Computed values

Task: estimate the DFT (r2SCAN) result for a K-on-Ba substitution (K_Ba) in Ba2TaSnO6 (P4/mmm, #123) (25% K-doped).
Answer: lattice parameter a 4.107 Å, c 8.264 Å, average of the 12 shortest interatomic distances from the doping site 2.936 Å and ΔV_atom/V_atom -4.206 %

Q: What does DFT (PBEsol) give for Ni substituting for Rh (4-fold site) in MgRh6As4 (P-6m2) (1 in 18)?
A: The lattice parameter a is 7.235 Å, the c is 3.612 Å, the average of the 4 shortest interatomic distances from the doping site is 2.402 Å and the ΔV_atom/V_atom is -0.612 %.

Task: estimate the DFT (PBEsol) result for orthorhombic Cu2GeSe3 (Imm2).
Answer: lattice parameter a 3.971 Å, cell length b 11.65 Å, c 5.475 Å, ρ 5.727 g/cm3, mean nearest-neighbour distance 2.370 Å and separation of the closest pair of atoms 2.362 Å
Measurements on it find a = 5.589, c = 5.485 Å (298 K, on the paper's own axes) and a density of 5.57 g/cm³.

Q: What does DFT (r2SCAN) give for Ru2RhNiAl4 (Pmm2, #25)?
A: The lattice parameter a is 3.009 Å, the cell length b is 4.132 Å and the c is 8.297 Å.

Q: What does DFT (PBEsol) give for a Sn-on-As substitution (Sn_As) in TaNbAsP (Imm2, #44) (11.1% Sn-doped)?
A: The lattice parameter a is 3.355 Å, the cell length b is 3.431 Å, the c is 11.45 Å, the average of the 6 shortest interatomic distances from the doping site is 2.690 Å and the ΔV_atom/V_atom is 1.140 %.

Task: estimate the DFT (r2SCAN) result for Mg2Cd2ZnHgTe6 (C2, #5).
Answer: lattice parameter a 6.459 Å, cell length b 19.32 Å, c 6.461 Å and β angle of the conventional unit cell 90.07 °

Task: estimate the DFT (PBEsol) result for magnesium germanium nitride (P3m1, #156).
Answer: lattice parameter a 3.209 Å and c 5.369 Å

Q: What does DFT (PBE) give for Al substituting for Ge in Cu2FeGeS4 (I-42m) (1 in 4) (remark: not the ground state)?
A: The lattice parameter a is 5.326 Å, the c is 10.57 Å, the average of the 4 shortest interatomic distances from the doping site is 2.283 Å and the ΔV_atom/V_atom is -0.203 %.